Calculated properties

crystal, space group, case, method, remark, result
MgGaON, "Pca21, No. 29", -, r²SCAN, -, formation enthalpy -1.68 eV per atom
YNi3, "I-42d, No. 122", -, r²SCAN, -, formation enthalpy -0.28 eV per atom
Na2SrGeS4, "Fmm2, No. 42", -, r²SCAN, -, formation enthalpy -1.35 eV per atom
MgNiPt2, "P4/mmm, No. 123", "neutral vacancy on the Mg sublattice (VMg), Mg-rich conditions", r²SCAN, -, defect formation energy 2.98 eV
TaAu2, Immm, -, r²SCAN, -, elastic shear modulus 68 GPa; Young's modulus 185 GPa
NaCa11Sb6, P4/nmm, -, r2SCAN+rVV10, -, formation enthalpy -1.01 eV per atom
(001) Rh6InAl4Sn surface, "Pmmm, No. 47", -, "PET-MAD, on structures that it relaxed and DFT didn't", "on (001), nearest to Rh", "dissociative adsorption barrier of gas-phase H2 (MLIP, on MLIP-relaxed structures) 1.09 eV; ETS for H2 dissociation (relaxed and evaluated with an ML potential) 1.09 eV"
LaLu3Cr6O24, "C2, No. 5", -, r²SCAN, without LO-TO splitting, maximum zone-center phonon frequency (no LO-TO splitting) 1022 cm^-1